Calculations on an ordered monolayer of the alkyne C20H38 (R-C≡CH → RCC* + ½ H2, R = octadecyl) on bare NiAl(110) with rev-vdW-DF2 (remark: this kind of calculation missed its lab check) yield an optimal packing density in terms of energy per molecule, comparing 3.46 and 4.33 of 4.33 molecules/nm².
With LAK on r2SCAN geometries, we obtain for an In atom (bonded to 5 O; 3.94 Å from the defect) at an O vacancy holding two H (charge 0; as two H on metals; the missing O was bonded to 4 In; nearest metals In at 2.1 Å, In at 2.2 Å, In at 2.4 Å, In at 2.9 Å and In at 3.9 Å) in amorphous form of In2O3 (remark: such values missed their lab check, which had only other elements; a learned potential made the glass; the sign means little, as η is near 1) a C_Q(¹¹⁵In) of -159 MHz.
With ωB97M-V/SMD//B3LYP-D4, we obtain for the aqueous reaction Si(NH2)2NH(SiH2NH)3 (ring cluster model of silicon nitride) + HF2⁻ with Si–N cleavage at Si(NH2)2-NH (with 3 extra explicit water molecules and 1 M etchant, via an associative route other than the lowest route identified) (remark: this method missed its lab check; ωB97M-V's Si-N barriers are far below those from measured etch rates) a largest free energy barrier at 25 °C measured from the reactants or any preceding minimum of 65.8 kJ/mol.
Calculations on diffusion of the pair of substitutional Al and a vacancy on Ni sites along the (011) twin boundary in MnP-type NiSi with GGA-PBEsol (remark: not checked against measurements; a path might leave an antisite behind) yield a migration energy barrier in the [100] direction of 2.11 eV, a migration energy barrier in the [01-1] direction of 2.15 eV, a lowest activation energy for migration along the boundary minus that in the bulk of -0.07 eV and a migration barrier in the easiest direction minus the bulk's, plus the segregation energy of -0.81 eV.